Computed values

antipolar orthorhombic (Pbca) ZrO2 with Lu on 12.5% of the cation sites and Ta on 12.5% of the cation sites, stress-free, one quasi-random Zr24Lu4Ta4O64 cell
functional: r²SCAN+rVV10
effective coordination number of Lu: 6.8
mean bond length of Lu: 2.229 Å
effective coordination number of Zr: 6.8
mean bond length of Zr: 2.148 Å
effective coordination number of Ta: 6.7
mean bond length of Ta: 2.048 Å

a single Sn adatom on bare TiN(100)
functional: r²SCAN+rVV10
remark: this method missed its lab check on metal adatoms; the program warned about an electronic state
adsorption energy from the free atom (negative if bound): -3.006 eV

single Cr adatom on suspended graphene containing a H-passivated divacancy, one H on each of its 4 edge atoms, at the transition state for passing through
functional: r²SCAN+rVV10
deformation energy of the sheet: 1.40 eV

tetragonal (P42/nmc) HfO2 co-doped with Y on 6.25% and Sc on 6.25% of the cation sites, with compensating vacancies on 3.12% of the O sites, stress-free, one quasi-random Hf28Y2Sc2O62 cell
functional: DFT (LDA)
remark: the same calculation in r2SCAN+rVV10 missed its lab check; the tetragonal cell is distorted, and is tetragonal only on average
energy relative to the polar Pca21 phase: -17.0 meV per formula unit

(0001) face of low quartz (SiO2), initially adsorbate-free and closed by Si–O–Si linkages, with HCl adsorbed to an areal density of 3.5 nm⁻², 1.44 nm² cell
functional: r²SCAN+rVV10
remark: a rebuilt layer, which a real surface needn't reach
shift of the vacuum level from the unmodified surface (against the potential deep in the slab): -0.49 eV

cubic AsB, Cl atom occupying an As lattice site (Cl(As))
functional: DD-RSH-CAM
distance from the Cl atom to its nearest neighbour, B (charge +2): 2.20 Å
displacement of the Cl atom from the lattice site (charge +2): 0.08 Å
distance from the Cl atom to its nearest neighbour, B (charge 0): 1.97 Å
displacement of the Cl atom from the lattice site (charge 0): 0.33 Å

Hf0.5Zr0.5O2:Gd (12.5 cat%) in the monoclinic P21/c phase with compensating V_O on 3.12% of sites, clamped to the polar phase's (001) plane at -2% biaxial strain, in its own lowest orientation, one quasi-random Hf14Zr14Gd4O62 cell
functional: r²SCAN+rVV10
effective coordination number of Gd: 6.6
mean bond length of Gd: 2.292 Å
effective coordination number of Hf: 6.4
mean bond length of Hf: 2.101 Å
effective coordination number of Zr: 6.5
mean bond length of Zr: 2.118 Å

fluorite-type CoSi2 (Fm-3m), vacancy–Ru complex (V(Co)–Ru(Co)), in the lowest form on its migration path
functional: RPBE
remark: a rival form or path lies close; not checked against measurements
relaxation volume: 0.7 Å³